TaNiGe (space group Pnma) by GGA-PBEsol → smallest principal value of the plasma frequency tensor 2.56 eV, intraband plasma frequency maximised over crystal directions 3.30 eV, a-axis plasma frequency 3.30 eV, ω_p,b 2.56 eV, plasma frequency ω_p along c 2.61 eV, Fermi velocity (RMS average) 3.06 10⁵ m/s
β-TaON (space group P21/c), O_i by the study of a defect (r2SCAN, against HSE06's band edges) → defect formation energy E_f (E_F at midgap, most favorable chemical potentials) 4.55 eV, formation energy of the interstitial with the Fermi level at midgap, referenced to the pure element 1.01 eV